According to r2SCAN meta-GGA, a double perovskite Sr2CoOsO6(100) slab (space group I4/m) (8.2 Å film) has a workfunction of 4.60 eV.

According to DFT (PBEsol), a (100) film of ZrCo2P2 (about 7 Å thick (on the ordered crystal's own axes), with Mn for the outermost Co) has a workfunction of 4.46 eV.

According to DFT-LDA, a Sc4InC2S(11-20) slab (space group P-6m2) (5.0 Å film) (remark: doubtful) has a workfunction of 3.62 eV.

At the HISS+SOC level, a (010) film of IrRh2In3 (about 13 Å thick ({110} on the underlying cubic axes), with Zn for the outermost In) shows a workfunction of 4.73 eV.

At the r2SCAN meta-GGA level, a SrZn2(11-20) slab (space group P63/mmc) (8.7 Å film) shows a workfunction of 3.22 eV.

According to WC, the (001) surface of HfTiGe (space group I4/mmm) (7.4 Å film) has a workfunction of 2.98 eV.

At the DFT (PBEsol) level, a Ta2PtPd4(100) slab (space group C2/m) (13.3 Å film) shows a workfunction of 4.57 eV.

According to v2-sregTM, a Co2Sb3(10-11) slab (space group R-3c) (5.2 Å film) has a workfunction of 4.54 eV.